compound, theory, remark, Gibbs adsorption energy within the harmonic approximation at 200 °C and 10 Pa [eV], Gibbs adsorption energy within the harmonic approximation at 300 °C and 10 Pa [eV], Gibbs adsorption energy within the harmonic approximation at 400 °C and 10 Pa [eV]
HCHO adsorbed on Si-terminated TaSi2(10-12), rev-vdW-DF2, this method missed its lab check on binding energies; the surface itself rearranges, -0.62, -0.35, -0.09
SiI3OCH3 on Si-terminated NbSi2(10-12), r2SCAN+rVV10//rev-vdW-DF2, the same calculation in rev-vdW-DF2 missed its lab check on binding energies, 0.62, 0.90, 1.18
CO2 adsorbate on the mixed molybdenum/nitrogen termination of beta-Mo2N(001), optB88-vdW//rev-vdW-DF2, the same calculation in rev-vdW-DF2 missed its lab check on binding energies, -0.75, -0.49, -0.25
N2 adsorbate on a Sc/Si-terminated ScSi(010) slab (bulk axes c < a < b), r2SCAN+rVV10//rev-vdW-DF2, the same calculation in rev-vdW-DF2 missed its lab check on binding energies, 0.41, 0.64, 0.87